Computed values

compound	system	theory	remark	reaction energy of the ligand's uptake [eV]
fluorinated Y₂O₃(111) surface of the bixbyite phase at a F coverage of 3.1 nm⁻²	reaction Y* + F* + Si(CH3)3(OCH3)(g) → Y(OCH3)* + SiF(CH3)3(g) at a top Y atom (originally bonded to 3 O and 3 F), lateral cell area of 1.94 nm²	r²SCAN+rVV10	not checked against measurements	0.02
six-coordinate site of α-AlF₃(011̄2)	reaction Al* + F* + Ga(NMe2)3(g) → Al(NMe2)* + GaF(NMe2)2(g) at a top Al atom (originally bonded to 6 F), lateral cell area of 1.92 nm²	RPBE//r²SCAN+rVV10	not checked against measurements	0.81
fluorinated m-ZrO₂(1̄11), F areal density 18.0 × 10¹⁴ cm⁻²	reaction Zr(HCOO)* + F* + HCOOH(g) → Zr(HCOO)2* + HF(g) at a top Zr atom (originally bonded to 6 F; already out on the surface, 6.4 Å from its lattice site), reconstructed surface, 1.33 nm² cell	ωB97M-V//r²SCAN+rVV10	not checked against measurements; includes a rearrangement of the surface; the surface has many rebuilt forms, and lower ones may exist; the surface is metastable, as it has a lower form	-0.44
GaF₃(011̄2) with one added GaF₃ unit	reaction GaBr* + F* + HBr(g) → GaBr2* + HF(g) at the added Ga atom (originally bonded to 6 F), lateral cell area of 2.01 nm²	r²SCAN+rVV10	not checked against measurements; a state may be metastable	-0.28
NiF2(110)	reaction Ni(NMe2)* + F* + HNMe2(g) → Ni(NMe2)2* + HF(g) at a top Ni atom (originally bonded to 5 F), 1.20 nm² cell	r²SCAN+rVV10	not checked against measurements	1.46
amorphous-phase ZrF₄	reaction ZrI3* + F* + SiI4(g) → ZrI4* + SiFI3(g) at a top Zr atom (originally bonded to 6 F), lateral cell area of 1.39 nm²	HSE06-D3(BJ)//r²SCAN+rVV10	not checked against measurements; one site of one small amorphous model	-0.20
SnF4(001)	reaction SnH3* + F* + H2(g) → SnH4* + HF(g) at a top Sn atom (originally bonded to 6 F), 1.65 nm² cell	HSE06-D3(BJ)//r²SCAN+rVV10	not checked against measurements; a state may be metastable	1.04
fluorinated MgO(111), with 13.1 F per nm²	reaction Mg* + F* + SiCl4(g) → MgCl* + SiFCl3(g) at a top Mg atom (originally bonded to 3 O and 3 F), lateral cell area of 1.22 nm²	r²SCAN+rVV10	not checked against measurements	0.17
β-ZrF4(100) with one added ZrF4 unit	reaction ZrH* + F* + SiH4(g) → ZrH2* + SiH3F(g) at the added Zr atom (originally bonded to 6 F), 1.54 nm² cell	RPBE//r²SCAN+rVV10	not checked against measurements	1.25
clean (111) surface of CuO	reaction Cu* + Hacnac(g) → Cu(acnac)* + H* (on O) (acnac = 4-iminopent-2-en-2-olate) at a top Cu atom (originally bonded to 3 O), lateral cell area of 1.39 nm²	HSE06-D3(BJ)//r²SCAN+rVV10	not checked against measurements; r2SCAN+rVV10 distorts this crystal's cell	-2.06
CrF3(01-12) at its fivefold site	reaction Cr(hfac)2* + F* + Hhfac(g) → Cr(hfac)3* + HF(g) at a top Cr atom (originally bonded to 5 F), 1.27 nm² cell	RPBE//r²SCAN+rVV10	not checked against measurements; a state may be metastable; crowded by its periodic images; its electronic state is in doubt	2.19
MgF2(110)	reaction Mg* + F* + iPrOH(g) → Mg(OiPr)* + HF(g) at a top Mg atom (originally bonded to 5 F), 1.58 nm² cell	HSE06-D3(BJ)//r²SCAN+rVV10	not checked against measurements	0.27
bare h-La₂O₃(0001) slab	reaction La(CH3COO)* + CH3COOH(g) → La(CH3COO)2* + H* (on O) at a top La atom (originally bonded to 6 O), lateral cell area of 1.20 nm²	rev-vdW-DF2//r²SCAN+rVV10	not checked against measurements	-1.86
fluorinated In₂O₃(111) surface of the bixbyite phase at a F coverage of 3.4 nm⁻²	reaction In* + en(g) → In(en)* (en = ethylenediamine) at a top In atom (originally bonded to 3 O and 3 F), lateral cell area of 1.78 nm²	HSE06-D3(BJ)//r²SCAN+rVV10	not checked against measurements	-1.61
MnCl₂(101̄4) slab	reaction Mn(NMe3)* + NMe3(g) → Mn(NMe3)2* at a top Mn atom (originally bonded to 5 Cl), lateral cell area of 1.58 nm²	r²SCAN+rVV10	not checked against measurements; a state may be metastable	-0.38
SrF₂(111) slab	reaction Sr(acnac)* + F* + Hacnac(g) → Sr(acnac)2* + HF(g) (acnac = 4-iminopent-2-en-2-olate) at a top Sr atom (originally bonded to 7 F), lateral cell area of 1.29 nm²	HSE06-D3(BJ)//r²SCAN+rVV10	not checked against measurements	0.70